Computed values

amorphous TiO$_2$ with 4.1 OH per 100 Å² of surface, tricarbonyl(1,3-cyclohexadiene)ruthenium adsorbed, 1.46 nm² of surface per supercell / transition-state theory on HSE06-D3(BJ)//r2SCAN+rVV10 (remark: not checked against measurements; one patch of a glass that a learned potential made) / Arrhenius parameter E$_a$ of molecular desorption at 250 °C 1.01 eV / lg(k$_{des}$/s⁻¹), molecular desorption, T = 150 °C 6.0 / lg(k$_{des}$/s⁻¹), molecular desorption, T = 250 °C 8.4 / lg(k$_{des}$/s⁻¹), molecular desorption, T = 350 °C 9.9 / lg(k$_{des}$/s⁻¹), molecular desorption, T = 450 °C 11.0
the fourth transition state in the aqueous cleavage of the Si-N bond of Si(OSiH3)2(OH)-NHSiH3 (a cluster model of silicon oxynitride) by F⁻, 3 further explicit waters, etchant at 1 mol/L, associative path; at this point: Si-N breaks / B3LYP-D4/C-PCM / interatomic distance r(Si-N) for the bond to the departing group 2.321 angstrom / modulus of the imaginary frequency ω$_i$ 113 cm^-1
pristine platinum (111) substrate, C atom (in C9H9O3Ru; bonded to 3 H and C) of the adsorbed product of the step Ru(dmbd)(CO)3 → C9H9O3Ru* + H* (Ru(dmbd)(CO)3 dissociates at a C-H bond of one of the diene's methyls; dmbd = 2,3-dimethylbutadiene), surface coverage 0.94 nm⁻² / PBEsol ΔSCF on r2SCAN+rVV10 geometries (remark: its lab check passed, but had no case like this; the program warned about the relaxation's electronic state; the product may have lower forms) / C 1s core-electron binding energy (CEBE) from E$_F$ on a scale anchored to one measured line 283.99 eV
unsupported ultrathin film of alpha-phase Ga$_2$O$_3$ (corundum, R$\bar{3}$c) consisting of 6 cation layers parallel to (11$\bar{2}$0), Miller indices referred to a 5.0 × 5.0 × 13.4 Å cell, clean surface / one-shot HSE06 on r2SCAN+rVV10 orbitals and geometries (remark: this method missed its lab check; the k-mesh can miss a band edge) / IE from the bulk valence band edge (two-face mean) 9.13 eV